Within a collision-limit estimate on r²SCAN-D4//PBE0-D3(BJ), the gas-phase reaction ReI4 → ReI3 + I (remark: not checked against measurements; a ground state's spin is unsure) is found to have a log10(k∞,max/s⁻¹) at 200 °C of -6.8, a log10(k∞,max/s⁻¹) at 300 °C of -2.6 and a log10(k∞,max/s⁻¹) at 400 °C of 0.4.

Within a collision-limit estimate on ωB97M(2)//PBE0-D3(BJ), the gas-phase reaction Mn(iPr-amd)2 → Mn(iPr-amd) + iPr-amd (iPr-amd: N,N'-diisopropylacetamidinato) (remark: not checked against measurements) is found to have a log10(k∞,max/s⁻¹) at 200 °C of -23.1, a log10(k∞,max/s⁻¹) at 300 °C of -15.4 and a log10(k∞,max/s⁻¹) at 400 °C of -10.0.

Within a collision-limit estimate on ωB97M-V//PBE0-D3(BJ), the gas-phase reaction [GaEtCl2]2 → 2 GaEtCl2 (remark: not checked against measurements) is found to have a log10(k∞,max/s⁻¹) at 200 °C of 8.1, a log10(k∞,max/s⁻¹) at 300 °C of 10.1 and a log10(k∞,max/s⁻¹) at 400 °C of 11.6.

the gas-phase reaction GaH2(SiH3) → GaH(SiH3) + H was studied in a collision-limit estimate on ωB97M(2)//PBE0-D3(BJ) (remark: not checked against measurements), where its log10(k∞,max/s⁻¹) at 200 °C equals -20.0, its log10(k∞,max/s⁻¹) at 300 °C equals -13.7 and its log10(k∞,max/s⁻¹) at 400 °C equals -9.2.